First-principles data

PBEsol+DMFT at 600 K predicts that Rh3V2O10 (space group P42/mnm) (double counting: following, bands: pbesol, kelvin: 600) (remark: with its metals' d counts shifted unequally) has a DMFT quasiparticle weight Z of 0.82.